1. CrFe2Ni5 (I4/mmm), neutral Fe-on-Cr antisite, 32-atom cell: DFT-PBEsol (remark: doubtful) mean outward shift of the defect site's first shell of neighbours 0.003 Å, largest shift of a host atom 0.008 Å
2. Rb2NbSeCl5 (I4mm), neutral Rb vacancy, 36-atom cell: DFT (r2SCAN) mean outward shift of the defect site's first shell of neighbours 0.036 Å, largest shift of a host atom 0.157 Å
3. W2Mo2GeSi7 (P4mm), neutral Ge vacancy, 48-atom cell: DFT (r2SCAN) mean outward shift of the defect site's first shell of neighbours -0.049 Å, largest shift of a host atom 0.154 Å
4. ScPtPd6 (P4/mmm, No. 123), point defect V_{Pt}^0, supercell of 32 atoms: DFT (r2SCAN) mean outward shift of the defect site's first shell of neighbours -0.020 Å, largest shift of a host atom 0.031 Å
5. RuCuAl3 (I4mm, No. 107), point defect Al_{Ru}^0, supercell of 25 atoms: DFT (r2SCAN) mean outward shift of the defect site's first shell of neighbours 0.037 Å, largest shift of a host atom 0.133 Å
6. TiMoCN (P3, No. 143), point defect V_{C}^0, supercell of 36 atoms: DFT (r2SCAN) mean outward shift of the defect site's first shell of neighbours -0.014 Å, largest shift of a host atom 0.263 Å
7. SnSi2Ge3 (Pmm2), neutral Si vacancy (next to 2 Si and 2 Sn), 24-atom cell: DFT (r2SCAN) mean outward shift of the defect site's first shell of neighbours -0.231 Å, largest shift of a host atom 0.412 Å
8. MgCdZn8Te10 (P1), neutral Zn vacancy (site 2 of 8), 40-atom cell: DFT (r2SCAN) mean outward shift of the defect site's first shell of neighbours -0.095 Å, largest shift of a host atom 0.127 Å
9. Sc5Ag4In (P4/mmm, No. 123), point defect V_{Ag}^0 (site 2 of 2), supercell of 40 atoms: DFT (r2SCAN) mean outward shift of the defect site's first shell of neighbours -0.083 Å, largest shift of a host atom 0.146 Å
10. Sn2SiGe3 (P1, No. 1), point defect V_{Sn}^0 (next to 3 Ge and 1 Sn), supercell of 24 atoms: DFT (r2SCAN) mean outward shift of the defect site's first shell of neighbours -0.239 Å, largest shift of a host atom 0.565 Å
11. ScAsO3 (R3m, No. 160), point defect V_{Sc}^0, supercell of 35 atoms: DFT (r2SCAN) mean outward shift of the defect site's first shell of neighbours -0.247 Å, largest shift of a host atom 2.184 Å
12. ordered In0.8Ga0.2P0.8As0.2 (I-4m2, No. 119), point defect V_{In}^0 (next to 2 As and 2 P), supercell of 30 atoms: DFT (r2SCAN) mean outward shift of the defect site's first shell of neighbours -0.761 Å, largest shift of a host atom 2.436 Å
13. Au3Ag2In3 (C2/m, No. 12), point defect Au_{In}^0 (next to 3 Ag, 5 Au and 2 In), supercell of 24 atoms: DFT (r2SCAN) mean outward shift of the defect site's first shell of neighbours -0.043 Å, largest shift of a host atom 0.161 Å
14. YPdTl (P31m), neutral Pd vacancy (next to 3 Tl and 6 Y), 27-atom cell: DFT (r2SCAN) mean outward shift of the defect site's first shell of neighbours -0.001 Å, largest shift of a host atom 0.162 Å
15. Cs2NaAlF6 (Fm-3m, No. 225), point defect Na_{Al}^0, supercell of 40 atoms: DFT (r2SCAN) mean outward shift of the defect site's first shell of neighbours 0.341 Å, largest shift of a host atom 0.341 Å
16. Sc2Ga2GeO8 (C2/m), neutral O vacancy (next to 3 Ga and 1 Sc), 26-atom cell: hybrid DFT (HSE06) mean outward shift of the defect site's first shell of neighbours -0.068 Å, largest shift of a host atom 0.821 Å
17. ordered CaMg1.5Zn0.5 (R-3m, No. 166), point defect V_{Mg}^0, supercell of 24 atoms: DFT (r2SCAN) mean outward shift of the defect site's first shell of neighbours -0.011 Å, largest shift of a host atom 0.107 Å
18. Ti4Rh3 (R-3, No. 148), point defect Rh_{Ti}^0 (next to 7 Rh and 1 Ti), supercell of 28 atoms: DFT (r2SCAN) mean outward shift of the defect site's first shell of neighbours 0.140 Å, largest shift of a host atom 0.353 Å
19. Ti3GaCN (P-3m1, No. 164), point defect V_{Ti}^0 (next to 3 N), supercell of 48 atoms: DFT (r2SCAN) mean outward shift of the defect site's first shell of neighbours 0.067 Å, largest shift of a host atom 0.085 Å
20. Rh2Au3Zn4 (P-3m1), neutral Au vacancy (next to 3 Au, 4 Rh and 7 Zn), 36-atom cell: DFT (r2SCAN) mean outward shift of the defect site's first shell of neighbours -0.117 Å, largest shift of a host atom 0.301 Å
21. NbPtPd4 (Cmmm, No. 65), point defect V_{Pt}^0, supercell of 36 atoms: DFT (r2SCAN) mean outward shift of the defect site's first shell of neighbours -0.058 Å, largest shift of a host atom 0.107 Å
22. ZrRhCuSi2 (I-4m2, No. 119), point defect Zr_{Cu}^0, supercell of 25 atoms: DFT (r2SCAN) mean outward shift of the defect site's first shell of neighbours 0.102 Å, largest shift of a host atom 0.197 Å
23. MoPtNi2 (I4/mmm, No. 139), point defect V_{Pt}^0, supercell of 32 atoms: DFT (r2SCAN) mean outward shift of the defect site's first shell of neighbours -0.087 Å, largest shift of a host atom 0.099 Å
24. Th3P4-type Pa3As4, point defect V_{As}^0, supercell of 28 atoms: DFT (r2SCAN) mean outward shift of the defect site's first shell of neighbours 0.012 Å, largest shift of a host atom 0.213 Å